{"formula": "Co2Cu2InGa", "sg": "P-6m2", "xc": "AM05", "net magnetic moment μ [μ_B/atom]": 0.33}
{"formula": "Ti3Mn3InP", "sg": "Amm2", "case": "on the lattice of Ti3Mn3InAs", "xc": "DFT (r2SCAN)", "remark": "doubtful", "net magnetic moment μ [μ_B/atom]": 0.74}
{"formula": "GdInPb", "sg": "P63/mmc", "xc": "DFT (PBE)", "net magnetic moment μ [μ_B/atom]": 2.38}
{"formula": "CaCo2As2", "sg": "I4/mmm", "xc": "DFT (LDA)", "net magnetic moment μ [μ_B/atom]": 0.25}
{"formula": "Sr2HfRuO6", "sg": "P4/mmm", "case": "-2.4% biaxial strain in the (100) plane, other dimensions held", "xc": "DFT (PBE)", "remark": "doubtful", "net magnetic moment μ [μ_B/atom]": 0.08}
{"formula": "Ca3MnO4", "sg": "C2/m", "case": "under biaxial strain of +0.5% in the (010) plane", "xc": "DFT (PBEsol)", "net magnetic moment μ [μ_B/atom]": 0.62}
{"formula": "Cr2V3O9", "sg": "Cc", "xc": "PBE+U", "net magnetic moment μ [μ_B/atom]": 0.64}
{"formula": "Cu4CrMn3O8", "sg": "R-3m", "xc": "PBE+U", "net magnetic moment μ [μ_B/atom]": 0.94}